Simulation summary

formula; space group; case; functional; remark; calculated E_gap [eV]; experiment
NaMnSb; P4/nmm, tetragonal; -; B3LYP; -; 2.19; -
Pb2CdO2I2; C2/m, monoclinic; -; HSE06; -; 3.03; -
Hf3Bi; Pm-3n, cubic; -; HSE06; -; 0.00; -
Nb3W2Al; P4/mmm, tetragonal; -; PBEsol; -; 0.00; -
AlPSiS; P3m1, trigonal; -; TASK; -; 1.69; -
AgInSe2; R-3m; -; TM; -; 0.00; AgInSe2 (chalcopyrite, I-42d): band gap 1.24 eV (direct)
Cu3Au-type ZrPt3; -; -0.75% biaxial strain in the (001) plane; LDA; -; 0.00; -
InAlSb2; Pmmn, orthorhombic; -; HISS; doubtful: it relaxed to a cell whose proportions differ from the given one's by over 8%; 0.00; -
Ba2Bi2O2S3; C2/m; -; HSE12s; -; 2.24; -
InSc3SeTe5; R3m, rhombohedral; -; r2SCAN+rVV10; -; 0.52; -
CsPbIrH6; P3m1, trigonal; -; HSE06; -; 2.93; -
VSn2S5Se; P3m1, trigonal; on the lattice of ZrSn2S5Se; HSE06+D3(BJ); -; 0.00; -
TaWTi; Amm2, orthorhombic; on the lattice of TaWMo; r2SCAN; -; 0.00; -
Nb4B2SnTe; P-6m2, hexagonal; -; HSE06; -; 0.00; -
Ca2Si3GeO10; P-1, triclinic; -; HSE06; -; 6.26; -
Cs2NaInH6; Fm-3m; at 3 GPa; GW (G₀W₀@HSE06); -; 3.58; -
La2AgAu; R3m, rhombohedral; -; r2SCAN; -; 0.00; -
CN; Pnnm, orthorhombic; -4.5% biaxial strain in the (010) plane; HISS; -; 6.71; -
Nb5Hf; C2/m; -0.5% uniaxial strain along [100]; r2SCAN+SOC; -; 0.00; -
Zn8S6SeTe; R3m; -; HSEsol; -; 0.99; -
Mn2As5P3; P1, triclinic; -; HSE06; -; 1.19; -
NaNiTiS4; Cm, monoclinic; at 2.5 GPa; HSE06; -; 0.00; -
Ga5PBi2Sb2; R3m; -; HSE06; -; 0.00; -
Na3LiH4S4; P1, triclinic; -; HSE06; -; 4.38; -